Computed values

According to r2SCAN+rVV10, GeH4 on TiN(111) with surface NH groups at full coverage in the next nitrogen lattice positions (molecular adsorption, coverage 1.08 nm⁻²) (remark: an idealized termination) has a nearest nonbonded approach of adsorbate Ge to surface H of 2.99 Å and a maximum change in Ge–H bond length upon adsorption of 0.003 Å.